r2SCAN, of the electrons alone, at long wavelengths gives GaAl3O6 [Pc] a refractive index of 1.853 and a birefringence of 0.023.